Al2 Co1 Mn1, slab cut parallel to the (110) plane, about 8 Å thick, with In for the outermost Al by r2SCAN -> N(E) within ~0.2 eV of EF 0.596 states/eV per atom, spin polarization P close to the Fermi level -28.63 %, maximum site-projected spin moment 3.191 μB
β-molybdenum ditelluride, nanosheet, 2 layers by LDA -> N(E) within ~0.2 eV of EF 0.305 states/eV per atom
Al2 Cu3, slab cut parallel to the (001) plane, about 8 Å thick ({210} on the underlying cubic axes), with Sn for the outermost Al by PBEsol -> N(E) within ~0.2 eV of EF 0.303 states/eV per atom
Ge3 La1 Rh1 (100) surface [I4mm], 6.6 Å film by r²SCAN+rVV10 -> N(E) within ~0.2 eV of EF 0.338 states/eV per atom
Ag1 Ca1 [Cmcm] by PBE -> N(E) within ~0.2 eV of EF 0.581 states/eV per atom, average band velocity magnitude at EF 5.367 10⁵ m/s
Al5 Cu1 (100) surface [Cmmm], 3.9 Å film by PBEsol -> N(E) within ~0.2 eV of EF 0.581 states/eV per atom
delafossite PdCoO2 (11-20) surface, 7.2 Å film by PBEsol -> N(E) within ~0.2 eV of EF 0.676 states/eV per atom
Ge2 Ni1 Pd1 (100) surface [Pmn21], 3.5 Å film by PBEsol -> N(E) within ~0.2 eV of EF 0.576 states/eV per atom
fcc palladium (111) surface, 13.4 Å film by PBEsol -> N(E) within ~0.2 eV of EF 2.196 states/eV per atom
titanium monosilicide [Cmmm] by PW91 -> N(E) within ~0.2 eV of EF 0.572 states/eV per atom, average band velocity magnitude at EF 4.652 10⁵ m/s
Fe2 Pd1 Pt1 [Pmmm] by PBEsol -> N(E) within ~0.2 eV of EF 0.646 states/eV per atom, average band velocity magnitude at EF 4.466 10⁵ m/s, spin polarization P close to the Fermi level -46.59 %, maximum site-projected spin moment 2.942 μB
nickel monosilicide (110) surface [Pmmn], 6.6 Å film by r2SCAN -> N(E) within ~0.2 eV of EF 0.297 states/eV per atom
IrCuAl3 [P3m1], (11-20) surface, 8.4 Å film by revPBE -> N(E) within ~0.2 eV of EF 0.375 states/eV per atom
Ni2SiGe [Pmc21], (010) surface, 11.3 Å film by PBE -> N(E) within ~0.2 eV of EF 0.488 states/eV per atom
Ni1 Si4 Ti1 (11-20) surface [R-3m], 3.7 Å film by RPBE -> N(E) within ~0.2 eV of EF 0.504 states/eV per atom
TiVO4 [Cmmm], (010) surface, 6.5 Å film by PBEsol -> N(E) within ~0.2 eV of EF 0.245 states/eV per atom, spin polarization P close to the Fermi level 97.40 %, maximum site-projected spin moment 0.969 μB